DFT results

We ran rev-vdW-DF2 on the Ag<sub>In</sub><sup>0</sup> defect in Au-Ag-In compound Au<sub>8</sub>Ag<sub>3</sub>In<sub>2</sub> (Cmmm) (26-atom cell) and found that its D(E) averaged from about 0.4 eV below to about 0.4 eV above E<sub>F</sub> is 0.297 states/eV per atom. When a (11-20)-oriented surface of Pd-Ag-Sn compound Pd<sub>5</sub>AgSn<sub>3</sub> (P6<sub>3</sub>/mcm) (7.9 Å film) is calculated with HSE12s, the D(E) averaged from about 0.2 eV below to about 0.2 eV above E<sub>F</sub> is 0.344 states/eV per atom. We ran HSE06+D3(BJ) on Te substituting for Bi in Bi2Ge3O9 (P63/m) (1 in 4) and found that its calculated maximum bandgap in the neighbourhood of the Fermi energy is 4.361 eV and its calculated highest occupied to lowest unoccupied eigenvalue gap is 0.000 eV. We ran HSE06 on the (100) surface of USi2 (I41/amd) (3.8 Å film) and found that its calculated band gap E<sub>g</sub> is 0.00 eV. We ran PBEsol on the (111) surface of Fe3As (Pm-3m) (6.2 Å film) and found that its magnetization M is 1.79 μB per atom. When the C<sub>Si</sub><sup>0</sup> defect (site 3 of 4) in C<sub>6</sub>MoSi<sub>4</sub>Zr (Pmm2) (48-atom cell) is calculated with PBEsol, the D(E) averaged from about 0.4 eV below to about 0.4 eV above E<sub>F</sub> is 0.211 states/eV per atom. We ran PBEsol on the Ni<sub>Fe</sub> defect (next to 4 Co and 4 Fe) in iron cobalt germanide Fe<sub>2</sub>CoGe (F-43m) (1 in 16) and found that its ΔE<sub>sub</sub> is 0.20 eV. We ran PET-MAD-S 1.6 (machine-learned potential) on a (100)-oriented surface of Ti-Rh-Pt-Au compound TiRhPtAu (I-4m2) (9.9 Å film) and found that its surface energy σ is 2.13 J/m^2.